Simulation summary

| Crystal | Space group | Case | Theory | Remark | Result |
|---|---|---|---|---|---|
| ordered MgS0.25Se0.75 | Cm, monoclinic | ordered Cm structure with 46% unlike-atom pairs | GGA-PBE | doubtful: it includes the strain energy of another functional's geometry | energy of formation -1.27 eV per atom |
| defect chalcopyrite Ga2HgSe4 | - | uniaxial strain ∥ [001]: +1.5% | GGA-PBEsol | - | lowest optical phonon at the zone centre (negative if imaginary) 49.57 cm⁻¹ |